DFT results

r2SCAN+rVV10 predicts that restructured clean m-HfO2(001) after substituting 2 F for each of 8.5 O atoms per nm² (1.05 nm² cell) (remark: a rebuilt layer, which a real surface needn't reach) has a highest occupied level of the slab's upper half (relative to vacuum) of -9.65 eV and a lowest unoccupied level of the slab's upper half (relative to vacuum) of -4.49 eV.

r2SCAN+rVV10 predicts that β-Si3N4(0001) (6.0 OH/nm², 6.0 NH/nm²) after F substitution of 6.0 OH/nm² (1.50 nm² cell) (remark: the starting surface has a lower form) has a highest occupied level of the slab's upper half (relative to vacuum) of -6.25 eV and a lowest unoccupied level of the slab's upper half (relative to vacuum) of -0.93 eV.